CSe (Pnma, #62) (at 1 GPa) was studied in rVV10 (remark: without LO-TO splitting), where its highest optical phonon frequency at Γ equals 984 cm⁻¹.
BaSnBiTaO6 (Cm, #8) was studied in DFT (PBEsol), where its atomic volume equals 15.8 Å^3/atom.
Within HSE06 hybrid DFT, B2PSb (R3m, #160) is found to have a calculated minimum direct band gap of 1.720 eV.
Within DFT (PBEsol), Sr5CaGeO8 (Immm) is found to have a bulk modulus of 98 GPa.
Within r2SCAN meta-GGA, ordered In0.2Al0.8P0.8As0.2 (R3m, #160) (+1% uniaxial strain along [1-100]) (remark: without LO-TO splitting) is found to have a highest optical phonon frequency at Γ of 470 cm⁻¹.
InAl2N3 (P3m1) (+0.75% biaxial strain in the (10-10) plane) was studied in PET-OMat-S (machine-learned potential), where its energy relative to the unstrained structure equals 1.382 meV per atom and its direction-averaged in-plane stress σ_ip (positive for tension) equals 2.402 GPa.
Within r²SCAN-L, CsTlBa2Br6 (R3, #146) is found to have an atomic volume of 44.7 Å^3/atom.
KSbO2 (C2/c, #15) was studied in SevenNet-l3i5+D3(BJ) (machine-learned potential) (remark: doubtful: it relaxed to a cell whose proportions differ from the given one's by over 8%), where its enthalpy of formation equals -1.62 eV per atom.
TaWS3Se (P3m1) was studied in DFT-LDA, where its enthalpy of formation equals -0.99 eV per atom.
InGaB2N4 (I-42m) (-0.8% uniaxial strain along [001]) was studied in r2SCAN meta-GGA, where its a equals 4.098 Å, its c-axis length equals 8.764 Å, its ρ equals 5.916 g/cm^3, its average nearest-neighbour interatomic distance equals 1.749 Å, its min. B–1NN distance equals 1.666 Å and its maximum first-shell B–neighbour separation r_max equals 1.666 Å.
SrPb2SnO (P4/mmm, #123) was studied in DFT (PBEsol), where its bulk modulus equals 57 GPa.
Within GFN1-xTB (tight binding), ordered Ge0.25Si0.75 (P-4m2, #115) (+0.75% biaxial strain in the (001) plane) is found to have an atomic volume of 22.7 Å^3/atom.
SrMgAl4 (P6/mmm, #191) (on the lattice of SrMgGa4) was studied in r2SCAN meta-GGA, where its 300 K lattice-scattering resistivity in the basal plane equals 11.51 μΩ cm, its e-ph resistivity at room temperature (I ∥ c) equals 32.19 μΩ cm, its EPC constant λ equals 0.567 and its electron mean free path at room temperature equals 8.310 nm.
CrIr3 (Pm-3m) was studied in LDA (VWN), where its magnetic moment equals 0.29 μ_B/atom.
Ti3Ga2 (R-3m, #166) was studied in DFT (PBEsol), where its polycrystalline transverse sound velocity equals 2.885 km/s and its θ_D^el equals 385.2 K.
Within DFT-LDA, KNaMgTe2 (I-4m2, #119) is found to have a lowest zone-centre optic mode frequency (negative when imaginary) of 49.48 cm⁻¹.